{"compound": "isolated Ni adatom on clean β-Si3N4(0001)", "method": "r2SCAN+rVV10", "remark": "functionals disagree on its spin; the surface is metastable, as it has a lower form", "adatom–N bond length (shortest) at the most stable site [Å]": 1.93, "perpendicular height over the clean surface's highest atom, in the most favorable site [Å]": 0.25, "atoms-in-molecules (AIM) charge at the lowest-energy site [e]": 0.60, "magnitude of the adatom's Hirshfeld magnetic moment (spin only) at the lowest-energy site [μB]": 0.90}
{"compound": "one Rh adatom on a single-layer h-BN sheet", "method": "r2SCAN+rVV10", "shortest distance to an N atom at the transition state of the lowest-barrier hop [Å]": 2.11, "zTS − z_top(clean) for the lowest-barrier hop [Å]": 2.06, "Bader charge at the saddle point of the lowest-barrier hop [e]": 0.11, "Hirshfeld spin moment (absolute value) of the diffusing adatom at the top of the lowest hopping barrier [μB]": 0.95}